1. YRh2B (No. 62): r2SCAN D_calc 8.76 g/cm^3, ΔE vs. competing phases 192 meV atom⁻¹, cohesive energy (E_coh) 5.92 eV/atom, density of states at the Fermi energy 0.56 per eV per atom
2. LiMn2VO6 (No. 146): r2SCAN+rVV10 calculated bandgap energy 0.10 eV
3. MgNi3InSe2 (No. 166): r2SCAN magnetization M 0.00 μB per atom
4. Cu2B2O5 (No. 2): r2SCAN atomic volume 9.8 Å^3/atom
5. Hf2IrGe (No. 8): r2SCAN heat of formation -0.90 eV/atom
6. Li5Ni13O18 (No. 141): r2SCAN+U (remark: the magnetic order is undecided) site magnetic moment (max.) 1.53 μ_B, spontaneous magnetization 0.29 T, magnitude of the spin polarization at the Fermi level 12 %, magnetic energy difference ΔE = E_other − EFM (lowest-energy other order) -11 meV per magnetic atom
7. Rb5Sb4 (C2/m): r2SCAN+rVV10 D_calc 3.91 g/cm^3, ΔE vs. competing phases -4 meV atom⁻¹, cohesive energy (E_coh) 2.27 eV/atom, density of states at the Fermi energy 0.24 per eV per atom
8. Mn4SeS3 (Imm2): r2SCAN D_calc 4.63 g/cm^3, ΔE vs. competing phases 35 meV atom⁻¹, cohesive energy (E_coh) 4.08 eV/atom
9. SrCa2Mn6P6 (No. 148): r2SCAN+rVV10 D_calc 3.81 g/cm^3, ΔE vs. competing phases 15 meV atom⁻¹, cohesive energy (E_coh) 4.21 eV/atom
10. Be2P2O7 (No. 12): r2SCAN+rVV10 D_calc 2.31 g/cm^3, cohesive energy (E_coh) 5.81 eV/atom
11. K2ZnO2 (No. 139): PBE calculated bandgap energy 2.07 eV
12. Ir2Be2Si (I4/mmm): r2SCAN D_calc 12.62 g/cm^3, cohesive energy (E_coh) 5.85 eV/atom, density of states at the Fermi energy 0.169 per eV per atom
13. NbGaSi (No. 153): r2SCAN magnetization M 0.00 μB per atom
14. NaTlS (No. 166): r2SCAN+rVV10 calculated min. direct gap 2.05 eV
15. KMoOCl4 (No. 75): r2SCAN+U+rVV10 D_calc 2.75 g/cm^3, ΔE vs. competing phases 27 meV atom⁻¹
16. NaMn3O6H2 (C2/m): r2SCAN magnetization M 0.00 μB per atom